DFT results

diffusion of subsurface N toward the Mo(111) surface, the most weakly bound atom of an adsorbed layer of 9.7 N atoms/nm² (5 per cell), with the others left on the surface, from its most stable site 2.15 to 4.3 Å deep to that up to 2.15 Å deep / RPBE + harmonic transition-state theory on rescaled rev-vdW-DF2 geometries and vibrations (remark: not checked against measurements; the layer reconstructs the surface, and other reconstructions may be lower; a whole plane shifted sideways, so it may depend on the slab's size; the saddle leads to a state with another adatom moved) / lg(k/s⁻¹) at 200 °C 4.5 / lg(k/s⁻¹) at 300 °C 6.0 / lg(k/s⁻¹) at 400 °C 7.0
outward diffusion of H at the Si/Ti-terminated C54-TiSi2(131) surface, axes a < b < c, 1.4 H atoms/nm², from its most stable site 2.15 to 4.3 Å deep to that up to 2.15 Å deep, no tunneling / rev-vdW-DF2 + harmonic transition-state theory (remark: not checked against measurements) / lg(k/s⁻¹) at 200 °C 10.2 / lg(k/s⁻¹) at 300 °C 10.8 / lg(k/s⁻¹) at 400 °C 11.2
inward diffusion of N at the Pt(111) surface, the most weakly bound atom of an adsorbed layer of 10.6 N atoms/nm² (5 per cell), with the others left on the surface, from its most stable site up to 2.15 Å deep to that 2.15 to 4.3 Å deep / RPBE + harmonic transition-state theory on rescaled rev-vdW-DF2 geometries and vibrations (remark: not checked against measurements) / lg(k/s⁻¹) at 200 °C 1.7 / lg(k/s⁻¹) at 300 °C 3.7 / lg(k/s⁻¹) at 400 °C 5.2